Calculated properties

compound & case & functional & remark & negative base-10 logarithm of the acid dissociation constant at 25 °C \\
\hline
acid dissociation [Co(HSO4)(H2O)5]²⁺ ⇌ [Co(SO4)(H2O)5]⁺ + H⁺ in water & ligand, in any protonation state: sulfate & r²SCAN-D4/SMD//B3LYP-D4 with no outer waters and a literature proton hydration energy & the same calculation in ωB97M-V/SMD missed its lab check; the method's mean absolute error on like measurements is 4.0 log units & -11.0 \\
reaction [Au(C3H3O4)(OH)(H2O)2]⁺ ⇌ [Au(C3H2O4)(OH)(H2O)] + H2O + H⁺ in aqueous solution & ligand, in any protonation state: malonate & r²SCAN-D4/SMD//B3LYP-D4 with no outer waters and a literature proton hydration energy & the same calculation in ωB97M-V/SMD missed its lab check; the method's mean absolute error on like measurements is 4.0 log units & -7.9 \\